Computed values

Compound	Space group	Case	Method	Remark	Result
(0001)-oriented α-Al2O3 with a hydroxylated surface (15.3 bridging OH sites/nm²)	-	band of the bend of OH bonded to two Al and Ru (mixed with the bend of OH bonded to two Al; the highest in wavenumber of 3 such; one mode per cell) at the reacting site after the step O-H* + RuCp2 → O-Ru(C5H5)* + CpH, cell area 1.4 nm²	GGA-PBEsol	not checked against measurements; the product may have lower forms	out-of-plane IR intensity per cell 16 km/mol
cubic ordered Mg0.25Zn0.75Se	P-43m	magnesium-site silver, atomically ordered alloy	HSE06 hybrid DFT	-	minimum Ag–Se interatomic distance in charge state +1 2.52 angstrom; Δr(Ag) from the lattice site, q = +1 0.14 angstrom; minimum Ag–Se interatomic distance in charge state 0 2.56 angstrom; Δr(Ag) from the lattice site, q = 0 0.02 angstrom; minimum Ag–Se interatomic distance in charge state -1 2.58 angstrom; Δr(Ag) from the lattice site, q = -1 0.01 angstrom